formula & symmetry & theory & result \\
\hline
CuRbSe3Te & P2_1/m & r2SCAN+rVV10 & Cu 3d PDOS at E_F (states/eV/Cu atom) 0.26; Te 5s PDOS at E_F (states/eV/Te atom) 0.001; Te 5p PDOS at E_F (states/eV/Te atom) 0.099; Se 4p PDOS at E_F (states/eV/Se atom) 0.14 \\
SeTeY2 & P6_3/mmc & r2SCAN+rVV10 & shear modulus 41.2 GPa; Young modulus 105 GPa; Poisson's ratio (μ) 0.27; theoretical density 6.10 g/cc; bulk modulus of elasticity 77.4 GPa; elastic anisotropy (universal index) 0.93 \\
AgHgO5Pu & C2/c & r2SCAN shifted to the HSE06 gap & calculated onset–gap separation (E_onset − E_gap) 0.04 eV; direct absorption edge (α = 10 μm⁻¹) 2.15 eV; direct optical absorption coefficient α at λ = 589 nm 8.8 per μm; ideal solar cell efficiency η (thickness L = 0.5 μm, direct absorption) 24.0 % \\
antiferroelectric orthorhombic NaNbO3 & Pbcm & r2SCAN shifted to the HSE06 gap & direct absorption edge (α = 1 μm⁻¹) 4.26 eV; calculated onset–gap separation (E_onset − E_gap) 0.39 eV; direct absorption edge (α = 10 μm⁻¹) 4.50 eV; direct optical absorption coefficient α at λ = 589 nm 0.00 per μm; ideal solar cell efficiency η (thickness L = 0.5 μm, direct absorption) 0.0 % \\
olivine-type NiO4P & - & r2SCAN+U & Ni 3d PDOS at E_F (states/eV/Ni atom) 0.18; P 3p PDOS at E_F (states/eV/P atom) 0.006; O 2p PDOS at E_F (states/eV/O atom) 0.16 \\
Ni2PtSe4 & Fd-3m & r²SCAN & reflectance (λ = 450 nm) 50 %; reflectance (λ = 550 nm) 57 %; reflectance (λ = 633 nm) 60 %; reflectance (λ = 650 nm) 60 % \\
AuO2Pd & C2/m & HSE06 & calculated band gap E_g 0.55 eV \\
chalcopyrite AgGaSe2 & - & r²SCAN & E(VB) − E(VB−1) 0.19 eV \\
O8PbRb3Tl3 & R-3m & HSE06 & calculated E_g^dir 2.24 eV; calculated SOC-corrected band gap 2.12 eV; calculated smallest same-k valence-to-conduction gap with SOC 2.20 eV \\
Br6F2Os & P2_1/c & r2SCAN+rVV10 shifted to the HSE06 gap & calculated onset–gap separation (E_onset − E_gap) 0.19 eV; direct absorption edge (α = 10 μm⁻¹) 2.02 eV; ideal solar cell efficiency η (thickness L = 0.5 μm, direct absorption) 22.5 % \\
B2Ir5Mg3 & P4/mbm & r²SCAN & avg. Bader vol. (Mg) 5.0 Å3; avg. Bader vol. (Ir) 20.9 Å3; avg. Bader vol. (B) 6.2 Å3 \\
Sc5S7 & C2/m & r²SCAN & mean Bader charge on scandium atoms 1.84 e; mean Bader charge on sulfur atoms -1.31 e \\
zeta′-Ag2Ga & - & r²SCAN & avg. Bader vol. (Ag) 17.5 Å3; avg. Bader vol. (Ga) 15.3 Å3 \\
Ga3Mg2Rh & P6_3/mmc & r²SCAN & 4d-projected electron count per Rh site in the occupied bands 8.5; occupied Rh 4d band centre relative to E_F -2.59 eV; 4s-projected electron count per Ga site in the occupied bands 1.1; occupied Ga 4s band centre relative to E_F -6.93 eV; 4p-projected electron count per Ga site in the occupied bands 2.7; occupied Ga 4p band centre relative to E_F -3.78 eV \\
CsRb2HgF6 & P21/c & HSE06 & calculated band gap E_g 1.59 eV \\
MnRu4V3 & Pmmm & r²SCAN & incompressibility 247 GPa \\
C11H8N2S & P2_1 & r2SCAN+rVV10 & mean Bader charge on carbon atoms 0.07 e; mean Bader charge on hydrogen atoms 0.09 e; mean Bader charge on nitrogen atoms -0.84 e; mean Bader charge on sulfur atoms 0.27 e \\
CsP2S4ScSe3 & C2 & r2SCAN+rVV10 & absolute value of eQV_zz/h at the scandium nucleus 4.18 MHz; highest NQR transition frequency for Sc 0.844 MHz; V_zz at the P nucleus 2.54 ×10²¹ V/m²; electric field gradient asymmetry η at the phosphorus nucleus 0.27 \\
Ge2ScZr & P2/c & r²SCAN & mean Bader charge on scandium atoms 1.47 e; mean Bader charge on zirconium atoms 1.35 e; mean Bader charge on germanium atoms -1.41 e \\
LaZn2Al4 & Cmmm & r²SCAN & 3p-projected electron count per Al site in the occupied bands 2.3; occupied Al 3p band centre relative to E_F -3.93 eV \\
H8K3Rb5 & R-3m & HSE06 & calculated band gap E_g 3.98 eV \\
Fe6NiV5 & Immm & r²SCAN & shortest V–Fe distance 2.48 Å; shortest Fe–Ni distance 2.55 Å \\
CLa2Ru2Zn2 & C2/m & r²SCAN & avg. Bader vol. (La) 22.3 Å3; avg. Bader vol. (Ru) 20.3 Å3; avg. Bader vol. (Zn) 18.5 Å3; avg. Bader vol. (C) 12.1 Å3 \\
Cu(NO3)2·6H2O & P-1 & r2SCAN+U+rVV10 & 2p-projected electron count per O site in the occupied bands 4.8; mean energy of the filled oxygen 2p states measured from the valence band edge -3.72 eV \\
Ag2Cu5 & I4/mmm & r²SCAN & real part of the dielectric function at 633 nm -12; imaginary permittivity ε″ at 633 nm 6.4 \\
C2Pa2Rh & I4/mmm & r²SCAN & N(E_F) 0.52 per eV per atom \\
YAu2Zn2Ga2 & R-3m & r²SCAN & V_zz at the Ga nucleus 1.91 ×10²¹ V/m²; electric field gradient asymmetry η at the gallium nucleus 0.00; absolute value of eQV_zz/h at the gallium nucleus 7.92 MHz; highest NQR transition frequency for Ga 3.96 MHz \\
AgGdS2 & P4_12_12 & r²SCAN & Weiss temperature θ_W -24 K \\
Au8CaNi4 & I4/mmm & r²SCAN & Ca 3d PDOS at E_F (states/eV/Ca atom) 0.13; Ni 3d PDOS at E_F (states/eV/Ni atom) 1.19; Au 5d PDOS at E_F (states/eV/Au atom) 0.12 \\
BaMg2Pt2 & I4/mmm & r²SCAN & real part of the dielectric function at 633 nm 1.1; imaginary permittivity ε″ at 633 nm 11 \\
Ag6SeCl12 & R-3 & r2SCAN+rVV10 & V_zz at the Ag nucleus 3.86 ×10²¹ V/m²; electric field gradient asymmetry η at the silver nucleus 0.56; V_zz at the Se nucleus 1.64 ×10²¹ V/m²; electric field gradient asymmetry η at the selenium nucleus 0.00 \\
CuFeRh4Se8 & F-43m & r²SCAN & m*_DOS (electrons) 12 mₑ; effective density of states at the conduction band edge at 300 K 1e+21 cm^-3; CB1–CB2 separation within the CBM spin channel 0.01 eV; valence-band hole effective mass 4.7 mₑ; hole density-of-states effective mass 7.5 mₑ; effective density of states in the valence band at 300 K 5.2e+20 cm^-3 \\